## GaInO4Zn [P2/m, monoclinic], point defect W_Ga, Ga and Zn ordered in rows, charge +2, spin 1/2, about Cs symmetry, nucleus: In with 6 O at 2.12 to 2.29 Å, 3.69 Å from the atom with the most spin, mean of 2 alike
hybrid DFT (HSE06) results
remark: sensitive to the k-mesh; the sign means little, as η is near 1
C_Q(¹¹⁵In): 171 MHz
EFG asymmetry parameter η: 0.95

## bixbyite In2O3, point defect Mo_In, charge +2, spin 1/2, on the In site with 6 O at a mean 2.19 Å, about C2 symmetry, nucleus: In with 6 O at 2.17 to 2.22 Å, 5.12 Å from the atom with the most spin
DD-PBE0 on HSE06 geometries results
C_Q(¹¹⁵In): -82.8 MHz
net unpaired spin inside the atomic Voronoi polyhedron: 0.000 electrons